DFT results

compound; symmetry; method; remark; energy of formation [eV/atom]
Cu2 La1 Pt2; P4/mmm; MS2; -; -0.53
Fe1 Ru2 V5; Cmmm; AM05; doubtful: it includes the strain energy of another functional's geometry; -0.24
H1 Mg2 N1; R-3m; RPA@r²SCAN; -; -0.64
CsNaHgO2; I4mm; LAK; -; -0.99
Ba3P2O2Se6; P-3m1; r2SCAN; -; -1.71
AlZrZn2; Amm2; LDA; -; -0.21
Al1 Ga1 Lu2 N4; C2/m; PET-MAD-S 1.6 (machine-learned potential); -; -1.37
Br1 Ca4 I1 N2; R-3m; PBEsol; -; -1.44
Ge1 La2 Pd1; Amm2; SCAN+rVV10; doubtful: it includes the strain energy of another functional's geometry; -0.93
Mo1 Ta2 W2; I4mm; HSE06; -; -0.15
Cd3 Pb1 S4; Pm-3m; MACE-MPA-0 (machine-learned potential); -; -0.48
LaZrZn6; P-6m2; r2SCAN; -; -0.24
Br4 Ca1 K2; C2/m; SevenNet-l3i5+D3(BJ) (machine-learned potential); -; -2.12
Ag1 Mg1 O6 S2; C2/m; LDA; doubtful: it includes the strain energy of another functional's geometry; -1.62
P4 Pd2 Sr1; I4/mmm; r²SCAN-L; -; -0.62
Na1 O4 Os1 Rb1; I-4; r2SCAN; -; -1.45
In3P2As; Imm2; LDA; -; -0.22
Ca2O2BrCl2; C2/m; optB86b-vdW; doubtful: it includes the strain energy of another functional's geometry; -2.07
Co1 Pt1 Se4; P2/m; HSE06; doubtful: it includes the strain energy of another functional's geometry; -0.38
Ga1 N1 Sr2 Ti1; P4/mmm; optB88-vdW; doubtful: it includes the strain energy of another functional's geometry; -0.66
Ga1 In1 Li2 Te4; I-4; r²SCAN+D3(BJ); -; -0.75
Cd1 O3 V1; Cmcm; LDA; doubtful: it includes the strain energy of another functional's geometry; -2.06
Co1 Ni3 Zr8; P422; HSE06; -; -0.21
Hf4 Pt1 Rh1; P4/mmm; SOGGA; -; -0.68
KCO3 (potassium peroxydicarbonate); R-3c; LAK; doubtful: it includes the strain energy of another functional's geometry; -1.47
Pd1 Pt1 Si4 Zr4; C2/m; r2SCAN; -; -1.04
As1 O4 Ta1; Cmc21; r²SCAN+D3(BJ)-ATM; doubtful: it includes the strain energy of another functional's geometry; -2.24
Sn1 Zr2; I4/mmm; PBEsol; -; -0.49
SrScZn2Ga2; P-3m1; r2SCAN; -; -0.55
Au2 La1 Si2 Zn1; P-3m1; PBEsol; -; -0.50
NaScCuAgCl6; R3; AM05; -; -1.49
C1 Ga1 O1 Sc1; R-3m; HSE06; -; -1.52